Computed values

Fm-3m Li2Se(111) grown on I4/mmm Ba2ZrO4(001)
functional: r2SCAN+rVV10 with HSE06 band edges
valence band offset E_v(Li2Se) − E_v(Ba2ZrO4): 1.01 eV
conduction band offset E_c(Li2Se) − E_c(Ba2ZrO4): 0.0747 eV

film of I4/mmm In(101) on Fd-3m YNi2(111), coincidence cell 2
functional: r2SCAN+rVV10
ideal work of separation: 2.78 J m⁻²
minimum interfacial distance: 2.48 Å
ΔΦ (In relative to YNi2): 0.256 eV